| formula | space group | method | result |
|---|---|---|---|
| Ni5Mn2O8 | Immm | r2SCAN+U | density 5.94 g/cm³; energy above competing phases 34 meV/atom |
| NaH₂P₃O₆F₆ | Cc | r2SCAN+rVV10 | density 2.15 g/cm³; cohesive energy 4.54 eV/atom |
| Cs3CuBr2F3 | C2/m | r²SCAN | density 4.41 g/cm³; energy above competing phases 52 meV/atom; cohesive energy 3.40 eV/atom |
| GdScSi₂ | Pmmn | PBE | density 5.30 g/cm³; energy above competing phases 23 meV/atom; cohesive energy 5.03 eV/atom; states at Fermi level 0.48 per eV per atom |
| PbFCl-type dysprosium oxychloride | - | r²SCAN | density 7.05 g/cm³; energy above competing phases 12 meV/atom |
| GdPa₄N₅ | P4/nmm | r²SCAN | density 12.67 g/cm³; energy above competing phases 12 meV/atom; cohesive energy 7.12 eV/atom; states at Fermi level 0.59 per eV per atom |
| LiMgCuGe | F-43m | PBE | density 4.56 g/cm³; energy above competing phases 115 meV/atom; cohesive energy 2.76 eV/atom; states at Fermi level 0.12 per eV per atom |
| Ru₄B₅P | P-6m2 | r²SCAN | density 8.11 g/cm³; states at Fermi level 0.421 per eV per atom |